Calculated properties

Crystal & Symmetry & Case & Theory & Remark & Surface energy σ [J m⁻²] \\
\hline
UCoAs2 & P4/nmm & (100) surface, 3.9 Å film & PBEsol & - & 1.3 \\
YPt2Ge(001) slab & No. 62 & thickness t = 8.3 Å & BLYP & doubtful: it includes the strain energy of another functional's geometry & 0.9 \\